Calculated properties

| formula | space group | system | functional | remark | result |
|---|---|---|---|---|---|
| monoclinic ZrO2 | P21/c | interstitial In, in the lowest form on its migration path | r2SCAN | a rival form or path lies close; not checked against measurements | relaxation volume at charge +1, Fermi level at the top of the valence band 17.3 Å^3; relaxation volume in charge state +1 with the Fermi level at the conduction band minimum 17.4 Å^3 |
| amorphous HfO₂ with 6.7×10¹⁴ OH/cm² | - | reaction O-H* + MoCl5 → O-MoCl4* + HCl at a full inhibitor layer of ethanol (bound by EtOH + OH* → C2H5O* + H2O; 5.9 per nm²), less one molecule per cell,, A = 1.19 nm² per cell | HSE06-D3(BJ)//r2SCAN+rVV10 | not checked against measurements; from a constrained structure, not a true saddle; one patch of a glass that a learned potential made | TS energy relative to separated reactants -0.59 eV; TS energy on the inhibited surface relative to that on the uninhibited surface, each at its best site 1.77 eV |
| P42/nmc-phase HfO₂ whose cation sites are 6.25% Gd and whose O sites are 1.56% vacant, the vacancies compensating the dopant | - | polar-phase (001) in-plane lattice, ε_∥ = +3%, this phase in its lowest-energy epitaxial orientation, single quasirandom Hf₃₀Gd₂O₆₃ supercell | r2SCAN+rVV10 | the tetragonal cell is distorted, and is tetragonal only on average | effective coordination number around Gd 7.5; mean Gd bond length 2.368 Å; effective coordination number around Hf 6.1; mean Hf bond length 2.114 Å; effective coordination number around O 3.1; mean O bond length 2.124 Å |
| Ni₄LaB | P6/mmm, No. 191 | relaxed using the r2SCAN functional | r2SCAN + Boltzmann transport with a constant relaxation time | this method missed its lab check on Hall coefficients for a constant mean free path; so anisotropic that a polycrystal's value can lie far from the mean | ordinary Hall coefficient R_0 at 295 K in a weak field parallel to a (negative for electron-like carriers) 2.55 ×10⁻¹⁰ m³/C; 295 K low-field ordinary Hall coefficient (B along c, electrons negative, holes positive) 8.30 ×10⁻¹⁰ m³/C; directionally averaged low-field Hall coefficient R_0 at T = 295 K 4.46 ×10⁻¹⁰ m³/C |